DFT results

tetragonal Rb2SnTe5 in I4/mcm by DD-RSH-CAM with spin-orbit coupling → calculated energy gap 1.12 eV